Simulation summary

* Ca-Ga-Pb compound Ca2GaPb (Amm2, #38), on the lattice of Ca2GaSn: DFT-PBEsol mean Fermi velocity 4.272 10⁵ m/s
* alpha′-Ag3In: PBE+D3(BJ) mean Fermi velocity 12.14 10⁵ m/s
* CsCl-type lithium auride, +3% shear strain between [001] and [110]: DFT-PBE (remark: doubtful) mean Fermi velocity 8.853 10⁵ m/s
* palladium silver copper antimonide (PdAgCuSb) (P3m1, #156): DFT-PBE (remark: doubtful) mean Fermi velocity 7.284 10⁵ m/s
* Ni-Ag compound NiAg (P63/mmc, #194): DFT-PBEsol mean Fermi velocity 2.984 10⁵ m/s, largest spin moment on one atom 0.222 μB
* Co-Mo compound CoMo (Pm-3m, #221): DFT-PBE (remark: not the ground state; doubtful) mean Fermi velocity 3.306 10⁵ m/s
* L12 PdCu3 (Pm-3m), -2% biaxial strain in the (001) plane: DFT-PBEsol (remark: doubtful) mean Fermi velocity 7.077 10⁵ m/s
* ordered Hf0.5Zr0.5N (P-6m2, #187), -0.75% uniaxial strain along [1-100]: DFT-PBEsol (remark: doubtful) mean Fermi velocity 4.825 10⁵ m/s
* CsCl-type HfOs: WC (remark: doubtful) mean Fermi velocity 6.821 10⁵ m/s
* tantalum chromium nitride (TaCrN2) (P4/mmm, #123): DFT-r2SCAN (remark: doubtful) mean Fermi velocity 6.420 10⁵ m/s
* lanthanum cadmium silicide (La2CdSi) (Amm2, #38): WC mean Fermi velocity 2.039 10⁵ m/s
* full-Heusler Co2MnSb: DFT-r2SCAN mean Fermi velocity 8.416 10⁵ m/s, largest spin moment on one atom 3.619 μB